Computed values

## Li2ScSbS4 [P2/m]
DFT (PBEsol) results
average distance d$_{avg}$ from Li to the 6 nearest atoms: 2.657 angstrom